- gas-phase reaction GeF4 → GeF3 + F: PBE0-D3(BJ) Ge-F bond length to the leaving ligand in the reactant 1.686 Å, sum of Wiberg-Mayer bond orders to the leaving ligand 0.72, relaxed bond stiffness (inverse compliance) of the bond being cleaved 540 N/m, atoms-in-molecules (AIM) charge on the leaving ligand in the reactant -0.68 e, electronic bond dissociation energy without fragment relaxation 511 kJ/mol
- gas-phase reaction GeH3F → GeH3 + F: PBE0-D3(BJ) Ge-F bond length to the leaving ligand in the reactant 1.739 Å, sum of Wiberg-Mayer bond orders to the leaving ligand 0.66, relaxed bond stiffness (inverse compliance) of the bond being cleaved 424 N/m, atoms-in-molecules (AIM) charge on the leaving ligand in the reactant -0.73 e, electronic bond dissociation energy without fragment relaxation 517 kJ/mol